First-principles data

When HfTiSiGeO$_{8}$ (space group Imm2, orthorhombic) is calculated with DFT (PBEsol), the electron effective mass m* is 0.59 mₑ. We ran DFT (PBEsol) on In$_{6}$PtGe$_{2}$O$_{9}$ (space group Fm$\bar{3}$m, cubic) ((001) in-plane biaxial strain of +1.5%) and found that its computed minimum direct band gap is 1.417 eV. When the Ir-Co-Ni compound IrCo$_{2}$Ni (space group P4/mmm, tetragonal) (at p = 8 GPa) is calculated with DFT (PBEsol), the density of states within about 0.2 eV of the Fermi energy is 1.458 states/eV per atom, the average electron speed at the Fermi level is 2.659 10⁵ m/s, the electron spin polarization in an energy window around E$_{F}$ is -34.51 % and the maximum local spin moment is 1.582 μB. When ZnBeSeTe (space group P3m1, trigonal) is calculated with hybrid DFT (HSE06), the computed E$_{gap}$ is 2.3 eV.